DFT results

r²SCAN+D3(BJ) gives K2CaTa2O7 (space group I4/mmm) (remark: without LO-TO splitting) a highest-frequency Γ mode without LO–TO splitting of 819 1/cm.
LDA predicts that La2MgZnN (space group P4/mmm) (remark: without LO-TO splitting) has a highest-frequency Γ mode without LO–TO splitting of 565 1/cm.
r2SCAN predicts that CaBeF4 (space group I4_1/a) (+5.4% shear strain between [110] and [001]) (remark: without LO-TO splitting) has a highest-frequency Γ mode without LO–TO splitting of 794 1/cm.
PBEsol gives MgZnSeS (space group P1) (on the lattice of MgCdSeS) (remark: without LO-TO splitting) a highest-frequency Γ mode without LO–TO splitting of 298 1/cm.
PBEsol predicts that Ag2Ni2AsP (space group P4mm) (remark: without LO-TO splitting) has a highest-frequency Γ mode without LO–TO splitting of 311 1/cm.
PBEsol predicts that Hg2SnSiSb4 (space group I-4) (remark: without LO-TO splitting) has a highest-frequency Γ mode without LO–TO splitting of 311 1/cm.
PET-OMat-S (machine-learned potential) predicts that La2Au (space group P-3m1) (remark: without LO-TO splitting) has a highest-frequency Γ mode without LO–TO splitting of 107 1/cm.
r2SCAN predicts that Ba2SrP2O6 (space group C2/m) (remark: without LO-TO splitting) has a highest-frequency Γ mode without LO–TO splitting of 911 1/cm.
MACE-MPA-0 (machine-learned potential) gives Ce4Mn4SiGe3 (space group I4mm) (at 5 GPa) (remark: without LO-TO splitting) a highest-frequency Γ mode without LO–TO splitting of 331 1/cm.
PBEsol predicts that Sc4PAsBiSb (space group P2/m) (remark: without LO-TO splitting) has a highest-frequency Γ mode without LO–TO splitting of 302 1/cm.
rVV10 gives VSn2S2Se4 (space group P3m1) (on the lattice of TaSn2S2Se4) (remark: without LO-TO splitting) a highest-frequency Γ mode without LO–TO splitting of 306 1/cm.
SOGGA gives AlB2-type CrB2 (+2.25% biaxial strain in the (11-20) plane, other dimensions held) (remark: without LO-TO splitting) a highest-frequency Γ mode without LO–TO splitting of 919 1/cm.
rVV10 predicts that In3GaSe3S (space group R3m) (at 3 GPa) (remark: without LO-TO splitting) has a highest-frequency Γ mode without LO–TO splitting of 272 1/cm.
r2SCAN predicts that CoNiAg (space group I4mm) (remark: without LO-TO splitting) has a highest-frequency Γ mode without LO–TO splitting of 258 1/cm.
HSE06 predicts that Cd2TaAlB8 (space group P6/mmm) (remark: without LO-TO splitting) has a highest-frequency Γ mode without LO–TO splitting of 944 1/cm.
r2SCAN gives K2RuO2Cl4 (space group I4/mmm) (remark: without LO-TO splitting) a highest-frequency Γ mode without LO–TO splitting of 911 1/cm.
PBEsol gives KTaAs2 (space group I-42d) (+0.8% biaxial strain in the (001) plane) (remark: without LO-TO splitting) a highest-frequency Γ mode without LO–TO splitting of 295 1/cm.
vdW-DF2 predicts that half-Heusler ZrPdGe (remark: without LO-TO splitting) has a highest-frequency Γ mode without LO–TO splitting of 193 1/cm.
r2SCAN gives CsCdTlCl6 (space group P312) (+0.75% biaxial strain in the (0001) plane) (remark: without LO-TO splitting) a highest-frequency Γ mode without LO–TO splitting of 246 1/cm.
PBEsol gives CdZn3O4 (space group Pmm2) (remark: without LO-TO splitting) a highest-frequency Γ mode without LO–TO splitting of 526 1/cm.
PET-OMat-S (machine-learned potential) gives ZrIr2Ga (space group I4/mmm) (on the lattice of TiIr2Ga) (remark: without LO-TO splitting) a highest-frequency Γ mode without LO–TO splitting of 265 1/cm.
PET-OMAD-S (machine-learned potential) predicts that GeSi5C6 (space group C222) (remark: without LO-TO splitting) has a highest-frequency Γ mode without LO–TO splitting of 860 1/cm.
r2SCAN predicts that Ba3BrCl5 (space group Amm2) (remark: without LO-TO splitting) has a highest-frequency Γ mode without LO–TO splitting of 208 1/cm.
PBEsol predicts that RhNi2Mg3 (space group P4/mmm) (remark: without LO-TO splitting) has a highest-frequency Γ mode without LO–TO splitting of 330 1/cm.